Computed values

* La$_2$Pt$_4$Ga$_3$Bi (P$\bar{4}$m2): DFT-r2SCAN volume 21 Å³ per atom